Calculated properties

Formula & Space group & Case & Method & Remark & Atomic spin population (Voronoi partitioning) [electrons] & Integrated d spin density inside the atomic PAW sphere [electrons] \\
\hline
monoclinic HfO2 & P21/c & Al on Hf's site next to La on Hf's site, charge -1, spin 1/2, about C1 symmetry, nucleus: Hf with 7 O at 2.02 to 2.30 Å, 3.59 Å from the atom with the most spin & HSE06 hybrid DFT & this charge is never the stable one & -0.001 & -0.002 \\